DFT results

| Formula | Space group | System | Functional | Remark | Result | experiment |
|---|---|---|---|---|---|---|
| La$_{3}$ScI$_{4}$Br$_{4}$ | Cm | - | vdW-DF-C09 | - | formation energy per atom -1.9 eV/atom | - |
| Mg2Ag2In | P4/mbm | (100) surface, 11.3 Å film | mBEEF | doubtful: it includes the strain energy of another functional's geometry | E$_{surf}$ 0.8 J m-2 | - |
| chalcopyrite AgGaSe$_{2}$ | - | - | r2SCAN-L | - | computed maximum gap around the Fermi energy 0.678 eV; computed energy gap between occupied and unoccupied states 0.678 eV | band gap = 1.8 eV |
| RbSnCl$_{2}$I | P-1 | - | HLE16 | doubtful | effective mass of electrons 0.36 m0 | - |
| MoIr8 | I4/mmm | - | vdW-DF | doubtful: it includes the strain energy of another functional's geometry | formation energy per atom -0.1 eV/atom | - |
| ordered Hf$_{2}$NiAs$_{0.25}$P$_{0.75}$ | Cm | - | MACE-MPA-0 (machine-learned potential) | - | formation energy per atom -0.9 eV/atom | - |
| Pt2Cu3Zn3 | Pmmm | - | GGA-PBEsol | - | D(E) averaged from about 0.4 eV below to about 0.4 eV above E$_{F}$ 0.290 states/eV per atom | - |
| Pd$_{8}$Si$_{2}$S | C2/m | - | TM | - | computed energy band gap 0.0 eV | - |
| Zr$_{5}$TiN$_{6}$ | P-3m1 | neutral nitrogen vacancy (V$_{N}$) (site 1 of 3), 36-atom supercell | r2SCAN+D3(BJ)-ATM | - | D(E) averaged from about 0.4 eV below to about 0.4 eV above E$_{F}$ 0.352 states/eV per atom | - |
| Pd$_{2}$AuSe$_{3}$ | P-3m1 | neutral gold vacancy (V$_{Au}$), 36-atom supercell | TM | - | D(E) averaged from about 0.4 eV below to about 0.4 eV above E$_{F}$ 0.412 states/eV per atom | - |
| IrIn2 | - | (110) film, about 9 Å thick, with Zn for the outermost In | r²SCAN | doubtful | D(E) averaged from about 0.2 eV below to about 0.2 eV above E$_{F}$ 0.482 states/eV per atom | - |
| Sr2InReO6 | P21/c | - | HSE | - | largest atomic spin magnetic moment 1.106 Bohr magnetons | - |